Simulation summary

Ac2Lu2Te5S (Cm) by HSE06 hybrid DFT -> E_mix (ref. AcLuS3 and AcLuTe3, both Cmcm) 51.26 meV/atom